DFT results

[LDA] Mg13Ag2 (P-1), Pb dopant on an Ag site, 1 in 6 (remark: doubtful): density of states within about 0.4 eV of the Fermi level = 0.366 states/eV per atom
[r2SCAN+D3(BJ)-ATM] Zr4AlN2 (Cmcm): density of states within about 0.4 eV of the Fermi level = 0.386 states/eV per atom
[HSE06] BaAg3Te3 (R-3): density of states within about 0.4 eV of the Fermi level = 0.514 states/eV per atom
[PBEsol] Hf6NiSi2 (P-62m), Ge substituting for Si, 1 in 6: density of states within about 0.4 eV of the Fermi level = 0.860 states/eV per atom
[N12] TiTa3Co7Cu (P3m1): density of states within about 0.4 eV of the Fermi level = 1.535 states/eV per atom, spin polarisation near the Fermi level = -9.42 %, largest spin moment on one atom = 0.622 μB
[r2SCAN] Zr2Ta2MoC5 (Cm): density of states within about 0.4 eV of the Fermi level = 0.289 states/eV per atom
[r2SCAN] SrInB2O6 (R-3), Si dopant on a B site, 1 in 8: density of states within about 0.4 eV of the Fermi level = 0.436 states/eV per atom
[rVV10] TiPtS3Te (Cm): density of states within about 0.4 eV of the Fermi level = 0.198 states/eV per atom, shear modulus (Hill average) = 22.96 GPa, Young's modulus (Hill average) = 58.07 GPa, Poisson's ratio (Hill average) = 0.265